Calculated properties

1. tetragonal niobium trialuminide [I4/mmm, no. 139], D0₂₂-type, [1-10] shear on (110), only the resolved shear stress nonzero: r2SCAN (remark: past the first instability in r2SCAN) lowest Christoffel eigenvalue ρv² over all propagation directions at 19.2% shear strain 17.3 GPa